{"compound": "aqueous reaction of the OH⁻ ion with Ge(OH)3-NHGe(OH)3 (a model cluster for the oxidised surface of germanium nitride) that breaks the Ge–N bond", "system": "3 additional explicit H₂O, etchant at 1 mol L⁻¹, associative reaction path", "method": "r²SCAN-D4/SMD//B3LYP-D4", "remark": "this method missed its lab check", "activation free energy at 25 °C (largest rise from the reactants or any earlier minimum) [kJ mol⁻¹]": 17.7, "log10 of the Eyring rate constant per bond (s⁻¹) at 25 °C and 1 M etchant": 9.7}
{"compound": "SiC", "space_group": "P63mc", "system": "recoiling Si atom, 4H polytype, on one of the polytype's inequivalent sites, bonded to 4 C, 192-atom cell at 0 K, kicked about 3° off [10-10], 17° from pointing at a bonded neighbour, on a line that passes 0.5 Å from the C atom 1.8 Å ahead, one trajectory after a recoil of 24.8 eV", "method": "r2SCAN", "remark": "not checked against measurements", "total formation energy of the relaxed residual defects [eV]": 6.43}
{"compound": "bare GaN (10-10) substrate", "system": "Si atom (in C3H9Si; bonded to 3 C, and to N of the surface) of the adsorbed product of the step SiMe3(NMe2) → SiMe3* + NMe2*, adsorption density 1.01 nm⁻²", "method": "r²SCAN ΔSCF on r²SCAN+rVV10 geometries", "remark": "its lab check passed, but had no case like this; the product may have lower forms", "Si 2p3/2 core ionization energy (relative to the vacuum level of the surface with no adsorbate, calibrated using one experimental peak) [eV]": 105.48}
{"compound": "H-covered Si(001)-2×1", "system": "reaction GeH2(g) + H* → GeH3* (insertion in a surface bond) at a surface Ge atom next to Ge, 2.36 nm² cell", "method": "ωB97M-V//r²SCAN+rVV10", "remark": "not checked against measurements", "Ea (relative to the adsorbed state) [eV]": 0.31, "relative energy of the transition state (zero = separated reactants) [eV]": -0.57, "backward barrier from an intermediate [eV]": 1.58, "overall reaction barrier, maximum energy rise from any state to a subsequent state [eV]": 0.31}
{"compound": "bare TiN(100)", "system": "reaction Ru(EtCp)(dmpd) → Ru(dmpd)* + EtCp* (Ru(EtCp)(dmpd) = (2,4-dimethylpentadienyl)(ethylcyclopentadienyl)ruthenium), 1.16 nm² cell, gas at 10 Pa", "method": "transition-state theory on optB88-vdW//r²SCAN+rVV10", "remark": "r2SCAN+rVV10 missed its lab check on sticking probabilities; a higher saddle may lie on the way; a lower path may exist; crowded by its periodic images; with estimated vibrations", "log10 of the surface reaction rate constant relative to the adsorbed state, k in s⁻¹, T = 250 °C": 0.6}
{"compound": "indium gallium zinc oxide", "space_group": "P2/m", "system": "fluorine–fluorine defect pair (F_i–F_i), Ga and Zn ordered in rows, charge -1, spin 1/2, about Cs symmetry, nucleus: Zn with 6 O at 2.00 to 2.29 Å, 2.24 Å from the atom with the most spin", "method": "r²SCAN on HSE06 geometries", "remark": "this charge is never the stable one", "integrated spin magnetization in the atom's Voronoi volume [electrons]": 0.015}
{"compound": "gaseous Ir(PMe3)⁺", "system": "triplet, cation of: (trimethylphosphine)iridium", "method": "ωB97M-V//ωB97X-D3(BJ)", "remark": "the singlet is spin-contaminated, so the true gap is probably about twice this", "E(singlet) − E(triplet) [eV]": 0.23}
{"compound": "P21/c-phase ZrO2 doped with molybdenum (12.5% of cation sites), charge-balanced by cation vacancies (6.25% of cation sites)", "system": "unstressed, disorder represented by a single Zr26Mo4O64 quasirandom cell", "method": "LDA", "remark": "not checked against measurements", "average high-frequency dielectric constant ε∞": 5.59}
{"compound": "Si–Si bond rupture on H₂O attack in aqueous medium (silicon represented by the cluster SiH2F–SiH3)", "system": "3 additional explicit water molecules, pure water, associative mechanism", "method": "PBE0-D3(BJ)/SMD//B3LYP-D4", "remark": "this method missed its lab check; in ωB97M-V/SMD it lies below a neighboring minimum, so is no barrier from that side", "Gibbs activation energy ΔG‡ of TS1 measured from the separate reactants (2 H transfers with formation of the Si-O bond, 25 °C) [kJ mol⁻¹]": 54.6}
{"compound": "gas-phase dissociative ionization e⁻ + SiCl3(StBu) → SiCl2(StBu)⁺ + Cl + 2 e⁻", "method": "B2GP-PLYP-D3(BJ)//ωB97X-D3(BJ)", "remark": "not checked against measurements", "0 K thermochemical threshold energy [eV]": 11.33}
{"compound": "B1 magnesium monoxide", "system": "magnesium vacancy (V_Mg), charge +1, spin 3/2, about C2v symmetry, nucleus: O with 5 Mg at 2.05 to 2.09 Å, 3.03 Å from the atom with the most spin, mean of 2 alike", "method": "HSE06", "remark": "HSE06, which gave the structure, may spread the hole too far", "¹⁷O hyperfine coupling (Axx + Ayy + Azz)/3 [MHz]": -5.55, "axial component of the ¹⁷O hyperfine tensor, (A∥ − A_iso)/2 [MHz]": -6.90, "¹⁷O CQ [MHz]": -1.73, "η": 0.44, "integrated spin magnetization in the atom's Voronoi volume [electrons]": 0.156, "s-orbital spin population in the atom's PAW sphere [electrons]": 0.004}
{"compound": "hydroxyl-terminated monoclinic HfO2(001) with 7.6 bridging OH/nm², loaded with 3.8 HF/nm²", "system": "reaction HF(g) → HF(surface, split or whole), in-plane supercell area: 1.05 nm2", "method": "rev-vdW-DF2//r²SCAN+rVV10", "remark": "not checked against measurements", "coverage-averaged reaction energy, 0 → this coverage [eV]": -1.41, "average reaction energy from 1.9 per nm² to this coverage [eV]": -1.29}
{"compound": "hydroxylated β-Ga2O3(010), with 5.8 terminal OH and 5.8 bridging OH per nm²", "system": "surface Ga atom (bonded to 4 O; 1.6 Å below the surface's top heavy atom; one of 4 alike)", "method": "PBEsol ΔSCF on r²SCAN+rVV10 geometries", "remark": "its lab check passed, but had no case like this; its calibration, in a metal, may not carry over", "gallium 2p3/2 ionisation energy referred to the vacuum level and calibrated against one measured line [eV]": 1122.30}
{"compound": "Mo((CH3)3CN) adsorbed on Mo(110) precovered with 10.7 O per nm²", "system": "periodic surface cell of 1.12 square nanometres", "method": "optB88-vdW//rev-vdW-DF2", "remark": "the same calculation in rev-vdW-DF2 missed its lab check on clean surfaces; the layer rearranges into a higher form than its reference, and a lower one may exist; the layer has a lower arrangement that the search missed", "formation energy (reference phases: Mo(s), CH4(g), NH3(g), H2(g)) [eV]": 2.86}
{"compound": "dissociation of adsorbed MoO(NH) into adsorbed MoON and H on Mo/N-terminated β-Mo2N(001)", "method": "harmonic transition-state theory on rev-vdW-DF2", "remark": "this method missed its lab check on barriers", "log10 kf(200 °C) in s⁻¹": -2.4, "log10 kf(300 °C) in s⁻¹": 0.3, "log10 kf(400 °C) in s⁻¹": 2.2, "log10 of the site-normalized backward rate constant in s⁻¹ at unit coverages, 300 °C": 3.9}
{"compound": "clean Ir(111)", "system": "C atom (in CH3; bonded to 3 H, and to Ir of the surface) of the adsorbed product of the step Pt(MeCp)Me3 → Pt(MeCp)Me2* + Me*, adsorption density 0.98 nm⁻²", "method": "r²SCAN ΔSCF on r²SCAN+rVV10 geometries", "remark": "not checked against measurements; the product may have lower forms", "core-level C 1s binding-energy shift (relative to C bonded to 3 H and C in gaseous Pt(MeCp)Me3, after adding the adsorbate-free surface's work function) [eV]": -2.40, "initial-state part of the C 1s shift (relative to C bonded to 3 H and C in gaseous Pt(MeCp)Me3, after adding the adsorbate-free surface's work function) [eV]": 0.71, "final-state (screening) part of the C 1s shift (relative to C bonded to 3 H and C in gaseous Pt(MeCp)Me3, after adding the adsorbate-free surface's work function) [eV]": -3.11}
{"compound": "surface reaction Pt(PF3)4(a) → Pt(PF3)3(a) + PF3(a) over Si-terminated PtSi(011) (axes b < a < c)", "method": "optB88-vdW//rev-vdW-DF2", "remark": "the same calculation in rev-vdW-DF2 missed its lab check; DFT didn't follow the whole path", "activation energy from the adsorbed reactant [eV]": 0.42, "ETS − E(gas-phase reactant) [eV]": -0.31}
{"compound": "the gas-phase dissociative ionization e⁻ + AlMe2(OH) → AlMe2⁺ + OH + 2 e⁻", "method": "B2GP-PLYP-D3(BJ)//ωB97X-D3(BJ)", "remark": "not checked against measurements", "0 K thermochemical threshold energy [eV]": 11.70}
{"compound": "electron-induced loss of a singly charged chlorine cation from gas-phase CoFCl2 leaving neutral CoFCl and 2 free electrons", "method": "B2GP-PLYP-D3(BJ)//ωB97X-D3(BJ)", "remark": "not checked against measurements", "0 K thermochemical threshold energy [eV]": 14.62}
{"compound": "rutile-type TiO2 with 1 Ge substituted for Ti per 8 formula units", "system": "(101) film commensurately strained to RuO2, P-1 symmetry, axes in the ideal rutile setting, single-domain response at constant strain and 0 K", "method": "r²SCAN+rVV10 with PBEsol's Born charges and ε∞", "remark": "this method missed its lab check; undoped rutile TiO2 comes out much too soft", "minimum principal static relative permittivity": 106, "median eigenvalue of the static permittivity tensor εs": 130, "maximum principal static relative permittivity": 149}
{"compound": "Mg-Si co-doped wurtzite AlN with 8.33% Mg and 8.33% Si on the cation sites", "system": "(0001)-oriented film at +2% biaxial strain, single Al40Mg4Si4N48 special quasirandom structure", "method": "r²SCAN+rVV10", "remark": "this method missed its lab check", "high-frequency relative permittivity ε∞ perpendicular to c": 4.28, "high-frequency dielectric constant parallel to the c axis": 4.44}
{"compound": "the gas-phase reaction VBr → V + Br", "method": "a collision-limit estimate on CCSD(T)//PBE0-D3(BJ)", "remark": "not checked against measurements; a ground state's spin is unsure; a large T1 diagnostic", "log₁₀ of the upper-bound high-pressure-limit rate coefficient in s⁻¹ at 200 °C": -23.5, "log₁₀ of the upper-bound high-pressure-limit rate coefficient in s⁻¹ at 300 °C": -16.8, "log₁₀ of the upper-bound high-pressure-limit rate coefficient in s⁻¹ at 400 °C": -12.2}
{"compound": "OH-covered amorphous SiO2 (4.1 nm⁻²)", "system": "etch step (*O)2Si(OH)2 + H2O(g) + H2O(g) → (*O)Si(OH)3 + *OH + H2O(g) (H2O breaking the Si-O back bond, with a second H2O as the proton's relay), Si site, starting Si-O bonds (Å): 1.60, 1.63, 1.64, 1.64, cell 1.45 nm²", "method": "rev-vdW-DF2//r²SCAN+rVV10", "remark": "not checked against measurements; one patch of a glass that a learned potential made; one site of one small amorphous model; the surface is metastable, as it has a lower form", "E_coads of both molecules before reaction (negative if bound) [eV]": -1.25}
{"compound": "La2O3 (0001) facet (hexagonal phase, hydroxylated with OH, rearranged) with Br in place of OH at an areal density of 0.8 nm⁻²", "system": "in-plane supercell area: 1.20 nm2", "method": "r²SCAN+rVV10", "q_Br from Bader charge analysis, averaged over added Br with 3 La in the first coordination shell [e]": -0.79, "⟨d(Br–La)⟩ for added Br bonded to 3 La [Å]": 3.324}